Within HSE06 on r²SCAN geometries, an O atom (bonded to 2 In and 1 Ga; to 3 In without the defect; 3.73 Å from the defect) at interstitial H (charge +1; as a hydroxyl; nearest metals Ga at 2.3 Å, Ga at 2.5 Å, In at 2.7 Å, In at 3.1 Å and In at 3.3 Å) in amorphous In-Ga oxide (In:Ga = 2:1) (remark: such values missed their lab check; a learned potential made the glass; includes a lasting rearrangement of the glass) is found to have a ¹⁷O NMR quadrupolar coupling parameter C_Q of 5.53 MHz.